First-principles data

Task: estimate the HISS result for an O vacancy with added NH near the interface of amorphous SiO2 on amorphous InGaZnO4 (3.3 Å into the amorphous InGaZnO4 from interface 1) (remark: one site in one model; a metastable level in HSE06; the glass itself may hold the carrier; the passivant doesn't stay bonded at the defect; includes a wider rearrangement of the stack; an unsure charge correction; the same calculation in HSE06 missed its lab check).
Answer: (+2/+1) charge transition level above the a-InGaZnO4 VBM 3.26 eV

Q: What does hybrid DFT (HSE06) give for oxygen vacancy near the a-Al2O3/a-InGaZnO4 interface (z = 2.0 Å into amorphous Al2O3, with z = 0 at interface 1) (remark: one site in one model; one charge is only metastable; a lower structure may be missing; this method missed its lab check)?
A: The (+2/+1) charge transition level above the a-InGaZnO4 VBM is 3.46 eV and the (+2/0) charge transition level above the a-InGaZnO4 VBM is 2.92 eV.

Task: estimate the HISS result for oxygen vacancy with 2 incorporated hydrogen atoms near the interface of amorphous HfO2 on amorphous InGaZnO4 (z = 5.7 Å into amorphous HfO2, with z = 0 at interface 1) (remark: one site in one model; one charge is only metastable; the passivant doesn't stay bonded at the defect; includes a wider rearrangement of the stack; the same calculation in HSE06 missed its lab check).
Answer: (+4/+2) charge transition level above the a-InGaZnO4 VBM 3.96 eV